We ran r2SCAN+rVV10 on glassy Zr0.6Bi0.4O1.8 (remark: a learned potential made the glass) and found that its mean Born effective charge (BEC) on bismuth atoms is 4.12 e, its mean Born effective charge (BEC) on oxygen atoms is -2.64 e and its mean Born effective charge (BEC) on zirconium atoms is 5.18 e.
When glassy As0.2Sb0.22Se0.26S0.32 is calculated with r2SCAN+rVV10 (remark: a learned potential made the glass; this method failed its lab check; its conductivities tend to be low), the κAF at 300 K is 0.171 W m⁻¹ K⁻¹ and the thermal diffusivity at 300 K is 0.123 mm²/s.
We ran r2SCAN+rVV10 on amorphous Nb58Zr18Te24 oxide (remark: a learned potential made the glass; this method failed its lab check; its conductivities tend to be low) and found that its Allen-Feldman thermal conductivity at 600 K is 0.862 W m⁻¹ K⁻¹.
We ran r2SCAN with HSE06's shift on glassy Ge0.28Si0.38Te0.34 (remark: a learned potential made the glass; this method failed a lab check: Tauc gap, between like materials) and found that its calculated optical gap E_opt from Tauc extrapolation is 0.673 eV.
When melt-quenched amorphous Ni0.82Al0.05P0.13 is calculated with r2SCAN (remark: a learned potential made the glass), the specific heat capacity in the harmonic approximation at 100 K is 0.242 kJ/(kg K), the specific heat capacity in the harmonic approximation at 150 K is 0.330 kJ/(kg K), the specific heat capacity in the harmonic approximation at 200 K is 0.378 kJ/(kg K), the specific heat capacity in the harmonic approximation at 250 K is 0.406 kJ/(kg K), the specific heat capacity in the harmonic approximation at 300 K is 0.422 kJ/(kg K) and the specific heat capacity in the harmonic approximation at 400 K is 0.440 kJ/(kg K).
We ran r2SCAN with HSE06's shift on glassy Ge0.21Sb0.23Te0.56 (remark: a learned potential made the glass) and found that its refractive index at 1550 nm is 5.130.
We ran r2SCAN+rVV10 on glassy Si0.56Mg0.44O1.56 (remark: a learned potential made the glass) and found that its electronic contribution to the dielectric constant is 2.52 and its static dielectric constant is 6.74.
We ran r2SCAN+rVV10 on glassy HfYSiOxNy (Hf:Y:Si = 61:31:8, O:N = 92:8) (remark: a learned potential made the glass) and found that its density is 7.573 g/cm^3, its tensile modulus is 128.422 GPa, its average cation CN is 6.075, its average distance between bonded atoms is 2.148 Å and its formation energy E_f is -3.540 eV per atom.
We ran r2SCAN+rVV10 on amorphous As36Ga28Se36 (remark: a learned potential made the glass; this method failed its lab check; its conductivities tend to be low) and found that its κAF at 300 K is 0.217 W m⁻¹ K⁻¹ and its thermal diffusivity at 300 K is 0.141 mm²/s.
When glassy Al0.65Hf0.19La0.16O1.595 is calculated with r2SCAN+rVV10 (remark: a learned potential made the glass), the mean Born effective charge (BEC) on aluminum atoms is 2.82 e, the mean Born effective charge (BEC) on hafnium atoms is 4.61 e, the mean Born effective charge (BEC) on lanthanum atoms is 4.01 e and the mean Born effective charge (BEC) on oxygen atoms is -2.10 e.
We ran r2SCAN+rVV10 on glassy Si0.52Al0.36B0.12O1.76 (remark: a learned potential made the glass) and found that its density is 2.351 g/cm^3, its tensile modulus is 75.040 GPa, its average cation CN is 3.986, its average distance between bonded atoms is 1.661 Å and its formation energy E_f is -2.953 eV per atom.
We ran r2SCAN with HSE06's shift on glassy Ti0.46Ta0.32Nb0.22O2.27 (remark: a learned potential made the glass) and found that its calculated optical gap E_opt from Tauc extrapolation is 4.122 eV and its refractive index at 633 nm is 2.263.
When glassy Si-H (11 at.% H, balance Si, ρ = 2.263 g/cm³) is calculated with r2SCAN+rVV10 (remark: a learned potential made the glass), the Cahill-Pohl minimum thermal conductivity at 300 K is 1.1 W m⁻¹ K⁻¹, the Cahill-Pohl minimum thermal conductivity at high temperature is 1.3 W m⁻¹ K⁻¹, the P-wave velocity VP is 7.55 km s⁻¹ and the shear wave speed is 4.30 km s⁻¹.
We ran r2SCAN+rVV10 on glassy Ge0.1Sb0.25Te0.1Se0.55 (remark: a learned potential made the glass; this method failed its lab check; its conductivities tend to be low) and found that its Allen-Feldman thermal conductivity at 600 K is 0.148 W m⁻¹ K⁻¹.
When amorphous Ti67Ge33 oxide is calculated with r2SCAN+rVV10 (remark: a learned potential made the glass; this method failed its lab check; its conductivities tend to be low), the Allen-Feldman thermal conductivity at 100 K is 0.443 W m⁻¹ K⁻¹, the Allen-Feldman thermal conductivity at 150 K is 0.616 W m⁻¹ K⁻¹, the Allen-Feldman thermal conductivity at 200 K is 0.740 W m⁻¹ K⁻¹, the Allen-Feldman thermal conductivity at 250 K is 0.831 W m⁻¹ K⁻¹, the Allen-Feldman thermal conductivity at 400 K is 0.987 W m⁻¹ K⁻¹ and the Allen-Feldman thermal conductivity at 500 K is 1.04 W m⁻¹ K⁻¹.
We ran r2SCAN+rVV10 on amorphous In42Sn27Ge18Zr13 oxide (remark: a learned potential made the glass; this method failed its lab check; its conductivities tend to be low) and found that its Allen-Feldman thermal conductivity at 100 K is 0.431 W m⁻¹ K⁻¹, its Allen-Feldman thermal conductivity at 150 K is 0.570 W m⁻¹ K⁻¹, its Allen-Feldman thermal conductivity at 200 K is 0.666 W m⁻¹ K⁻¹, its Allen-Feldman thermal conductivity at 250 K is 0.732 W m⁻¹ K⁻¹, its Allen-Feldman thermal conductivity at 400 K is 0.836 W m⁻¹ K⁻¹ and its Allen-Feldman thermal conductivity at 500 K is 0.868 W m⁻¹ K⁻¹.
We ran r2SCAN+rVV10 on glassy HfAlZrOxNy (Hf:Al:Zr = 77:15:8, O:N = 78:22) (remark: a learned potential made the glass) and found that its specific heat capacity in the harmonic approximation at 500 K is 0.343 kJ/(kg K) and its specific heat capacity in the harmonic approximation at 600 K is 0.356 kJ/(kg K).
When amorphous Si86La14 oxynitride with 19% N is calculated with r2SCAN (remark: a learned potential made the glass), the energy of formation is -2.612 eV per atom.
When amorphous Si86Mg14 oxynitride with 25% N is calculated with r2SCAN+rVV10 (remark: a learned potential made the glass; this method failed its lab check; its conductivities tend to be low), the Allen-Feldman thermal conductivity at 600 K is 1.30 W m⁻¹ K⁻¹.
When glassy Si0.38Ba0.28Pb0.22Te0.12O1.5 is calculated with r2SCAN+rVV10 (remark: a learned potential made the glass), the specific heat capacity in the harmonic approximation at 500 K is 0.405 kJ/(kg K) and the specific heat capacity in the harmonic approximation at 600 K is 0.420 kJ/(kg K).
When amorphous In39Sn39Ga22 oxide is calculated with r2SCAN+rVV10 (remark: a learned potential made the glass; this method failed its lab check; its conductivities tend to be low), the Allen-Feldman thermal conductivity at 600 K is 0.918 W m⁻¹ K⁻¹.
When melt-quenched amorphous Cu0.31Zr0.27Zn0.26Si0.16 is calculated with r2SCAN (remark: a learned potential made the glass; some cells are partly ordered), the specific heat capacity in the harmonic approximation at 100 K is 0.236 kJ/(kg K), the specific heat capacity in the harmonic approximation at 150 K is 0.297 kJ/(kg K), the specific heat capacity in the harmonic approximation at 200 K is 0.327 kJ/(kg K), the specific heat capacity in the harmonic approximation at 250 K is 0.344 kJ/(kg K), the specific heat capacity in the harmonic approximation at 300 K is 0.354 kJ/(kg K) and the specific heat capacity in the harmonic approximation at 400 K is 0.364 kJ/(kg K).
When glassy Sn0.67Ge0.18Zn0.09Al0.06O1.88 is calculated with r2SCAN+rVV10 (remark: a learned potential made the glass), the specific heat capacity in the harmonic approximation at 100 K is 0.165 kJ/(kg K), the specific heat capacity in the harmonic approximation at 150 K is 0.250 kJ/(kg K), the specific heat capacity in the harmonic approximation at 200 K is 0.318 kJ/(kg K), the specific heat capacity in the harmonic approximation at 250 K is 0.369 kJ/(kg K), the specific heat capacity in the harmonic approximation at 300 K is 0.408 kJ/(kg K) and the specific heat capacity in the harmonic approximation at 400 K is 0.458 kJ/(kg K).
We ran r2SCAN+rVV10 on glassy Si0.51Mg0.49O1.51 (remark: a learned potential made the glass) and found that its density is 2.765 g/cm^3, its tensile modulus is 93.702 GPa, its average cation CN is 4.434, its average distance between bonded atoms is 1.843 Å and its formation energy E_f is -2.986 eV per atom.